Computed values

Q: What does PBEsol+D3 give for antifluorite Li₂S in Fm3̄m?
A: The ν (Hill average) is 0.197, the polycrystalline longitudinal sound velocity is 7.410 km/s, the aggregate shear-wave velocity VS is 4.554 km/s and the Debye temperature derived from elastic moduli is 608.8 K.

Task: estimate the HSE result for AlNi₂Sc₃ in P4/mmm.
Answer: ν (Hill average) 0.257, polycrystalline longitudinal sound velocity 6.231 km/s, aggregate shear-wave velocity VS 3.563 km/s and Debye temperature derived from elastic moduli 458.4 K